orthorhombic Hf4N4SO (Cmmm)
functional: DFT (PBEsol)
remark: doubtful: the cell and its end members may not have kept one structure
ΔH_mix relative to Hf2N2O (I4/mmm) and Hf2N2S (I4/mmm): 64.73 meV atom⁻¹